The recoil ejection of GaCl from the surface of HCl-modified (1.7 nm⁻²) reconstructed a-InGaZnO4 surface with OH (COM kick to GaCl along the outward normal, 3 Ga-O bonds to slab, group's Ga at depth 1.71 Å from topmost atom, A_cell = 1.16 nm², T = 0 K) was studied in r2SCAN molecular dynamics (remark: not checked against measurements; a learned potential made the glass), where its outward kinetic energy left to the GaCl(OH)2 once it has escaped (estimated after a recoil of 9.543 eV) equals 0.77 eV and its outward kinetic energy left to the GaCl(OH)2 once it has escaped (estimated after a recoil of 12.25 eV) equals 3.47 eV.